{"formula": "CaTiO2Te", "sg": "P3m1", "xc": "PBE", "lattice parameter a [Å]": 3.660, "lattice parameter c [Å]": 7.222, "crystallographic density D_x [g/cc]": 4.905, "avg. NN distance r_NN [Å]": 2.219, "d_min(O–first shell) [Å]": 1.906, "first-shell O bond distance (max.) [Å]": 2.679}